Calculated properties

surface step RuF2* + H* ⟶ RuF* + HF* on RuSi(110) with the CsCl structure and mixed Ru/Si termination by rev-vdW-DF2 -> TS Ru···F distance (bond cleavage) 2.10 Å, r(F···H) of the newly forming bond in the transition structure 1.39 Å, ν_imag of the transition state (magnitude, slab frozen) 800 cm-1, transition-state net Bader charge of the adsorbate -0.80 e, E_ZPE(TS) − E_ZPE(IS) -0.07 eV